First-principles data

CoNbP amorphous alloy (atomic ratio Co:Nb:P = 71:12:17) by r²SCAN (remark: a learned potential made the glass) -> harmonic heat capacity (500 K) 0.413 J/(g K), harmonic heat capacity (600 K) 0.417 J/(g K)